Simulation summary

1. the reaction Rh(cod)Cp(g) + 1/4 CH3OH(g) → Rh(s) + cod(g) + CpH(g) + 1/4 CO(g), cod: 1,5-cyclooctadiene: optB88-vdW//rev-vdW-DF2 (remark: this method missed its lab check, putting depositions too far uphill) electronic energy of reaction 0.54 eV, Gibbs free energy of reaction at 200 °C and 1 bar partial pressure of each gas -0.42 eV, Gibbs free energy of reaction at 300 °C and 1 bar partial pressure of each gas -0.61 eV, Gibbs free energy of reaction at 400 °C and 1 bar partial pressure of each gas -0.79 eV
2. monoclinic IGZO (P2/m), pair made of a Zn vacancy defect and a H interstitial (Vac_Zn–H_i), Ga and Zn ordered in rows, charge 0, spin 1/2, about C1 symmetry, nucleus: Zn with 4 O at 1.97 to 2.00 Å, 2.0 Å from the atom with the most spin: HSE06 (remark: this charge is never the stable one; the isotropic part lacks core polarization) ⁶⁷Zn A-tensor principal value closest to zero -15.1 MHz, ⁶⁷Zn HFC tensor eigenvalue of intermediate magnitude -15.3 MHz, ⁶⁷Zn principal hyperfine coupling constant (largest in magnitude) -18.0 MHz
3. TiF4(ads) on surface-fluorinated monoclinic-phase HfO2(-111) with 18.3 F per 100 Å², non-dissociative adsorption, θ = 0.76 nm⁻²: RPBE-D3//r2SCAN+rVV10 (remark: not checked against measurements; the surface is metastable, as it has a lower form; a bond of the surface opens) adsorption energy (negative if bound) -0.39 eV
4. gas-phase reaction SnH3Cl → SnH3 + Cl: a collision-limit estimate on ωB97M-V//PBE0-D3(BJ) (remark: not checked against measurements) upper-bound log10 k(p→∞) at 200 °C, with k in s⁻¹ -26.3, upper-bound log10 k(p→∞) at 300 °C, with k in s⁻¹ -18.8, upper-bound log10 k(p→∞) at 400 °C, with k in s⁻¹ -13.6
5. single gas-phase pair of neutral Ga and Lu atoms, spin treatment: unrestricted, state: lowest found: scalar-relativistic r2SCAN number of excess majority-spin electrons at a distance of 0.9 Å 2, number of excess majority-spin electrons at a distance of 1 Å 0.00, number of excess majority-spin electrons at a distance of 1.1 Å 0.00, number of excess majority-spin electrons at a distance of 1.2 Å 0.00, number of excess majority-spin electrons at a distance of 1.3 Å 0.00, number of excess majority-spin electrons at a distance of 1.4 Å 0.00
6. bare, unpassivated (001) surface of the C54 polymorph of TiSi2, O atom (bonded to H and C, and to Ti of the surface) of intact adsorbed HCOOH, coverage = 0.64/nm2: r2SCAN+rVV10 (remark: the thin slab distorts; the surface is metastable, as it has a lower form) d_O-H 0.97 angstrom, d_O-C 1.47 angstrom, O(adsorbate)-Ti(surface) bond distance 2.17 angstrom, height relative to the topmost heavy atom of the surface before adsorption 2.0 angstrom
7. antipolar Pbca-HfO2 with 6.25% of the host cations replaced by cadmium and 3.12% of the oxygen sites left vacant to compensate, zero stress, one Hf30Cd2O62 special quasirandom structure (SQS): LDA (remark: not checked against measurements) smallest pseudocubic lattice constant 4.942 angstrom, intermediate edge length of the pseudocubic cell 5.037 angstrom, largest pseudocubic lattice parameter 5.187 angstrom
8. AlB2-type tantalum diboride: rev-vdW-DF2 (remark: not checked against measurements) harmonic formation enthalpy at 298 K -0.662 eV/atom
9. 3C-silicon carbide (F-43m), Pt at the C position (PtC), +1 charge state with 1 unpaired e⁻, excluding scattering by free carriers: r2SCAN + T-matrix and Boltzmann transport (remark: this method missed its lab check on dopants that give free carriers; the defect's scattering is probably a little low; leaves out scattering by the defect's spin or reorientation; rough, as it's largely extrapolated to long waves) κ_ph (T = 300 K, n_def = 1 × 10²¹ cm⁻³) 39.1 W/mK
10. cyclo[C(CH2CH3)(SiI3)CHCHCHCH]* on Si-terminated IrSi(011) (lattice axes b < a < c): optB88-vdW//rev-vdW-DF2 (remark: the same calculation in rev-vdW-DF2 missed its lab check on binding energies) harmonic Gibbs free energy of adsorption at 10 Pa and 200 °C -0.23 eV, harmonic Gibbs free energy of adsorption at 10 Pa and 300 °C 0.11 eV, harmonic Gibbs free energy of adsorption at 10 Pa and 400 °C 0.45 eV
11. the reaction HCOOH* → COOH* + H* on Ru(0001) precovered with 1.9 (EtCp) per nm², 1.59 nm² cell: harmonic transition-state theory on rev-vdW-DF2 (remark: this method missed its lab check on clean surfaces' barriers) decadic logarithm of the forward rate coefficient in s⁻¹ at 200 °C 10.1, decadic logarithm of the forward rate coefficient in s⁻¹ at 300 °C 10.5, decadic logarithm of the forward rate coefficient in s⁻¹ at 400 °C 10.9, log10 k_b (s⁻¹ per site, unit coverages) at 300 °C 3.0
12. vapor-phase oxidative addition reaction between Ir(acac)(CO)2 and CH3CH2I yielding Ir(C2H5)(acac)I(CO)2, acac: acetylacetonate: PBE0-D3(BJ)//ωB97X-D3(BJ) (remark: the same calculation in ωB97M-V missed its lab check on activation energies; backside and radical paths weren't searched) activation enthalpy at 298 K relative to the separated reactants on the singlet surface 163.5 kJ mol⁻¹